DFT results

RPBE//r²SCAN+rVV10 gives the etch step (*O)2SiF2 + F(g) → (*O)SiF3 + *O• (F• breaking the Si-O back bond, from the Si side) on SiO2(0001) (α-quartz) bearing 9.7 F nm⁻² (surface area of 1.44 nm² per cell) (remark: not checked against measurements) a reactant adsorption energy before reaction (negative means binding) of -0.09 eV, an E(product) − E(separated reactants) of -0.53 eV and a lowest reaction energy found among the sites, separated reactants to product of -0.80 eV. r²SCAN+rVV10 predicts that the etch step (*Ge)Si(OH)3 + H2O(g) → *GeH + Si(OH)4(g) (H2O breaking the last Si-Ge back bond) on Ge(111) with a single hydrogen atom chemisorbed on each first-layer germanium atom (simulation cell of 1.25 nm²) (remark: not checked against measurements) has an E_ads of the reactant (negative if bound) of -0.52 eV, an energy of the separated products relative to the separated reactants of -0.72 eV, an energy of the adsorbed products relative to the separated reactants of -0.92 eV and a desorption energy of the gas-phase product of 0.20 eV.